Calculated properties

| compound | space group | case | theory | theoretical band gap [eV] |
|---|---|---|---|---|
| Cd₄AlGa₃As₄S₄ | R3m, #160 | - | DFT-r2SCAN | 1.20 |
| CaHgBr₂ (112̄0) surface | R3̄m, #166 | d_slab = 4.1 Å | r2SCAN+SOC | 3.69 |
| PbSbO2Cl | Cmcm | - | DFT-HSE06 | 2.77 |
| zirconium tetrafluoride | Ccce, #68 | ultrathin sheet, number of layers: 2 | DFT (LDA) | 5.60 |
| Zr3RuO | Cmcm | (110) surface, 6.3 Å film | DFT-HSE06 | 0.00 |
| HfTa₄Ti₃Si₄ | Amm2, #38 | - | DFT-r2SCAN | 0.00 |
| GaAl₂As₃ | Cm, #8 | - | DFT-HSE06 | 2.10 |
| Mo₃Cr₄ (110) surface | I4/mmm, #139 | d_slab = 6.3 Å | DFT-HSE06 | 0.00 |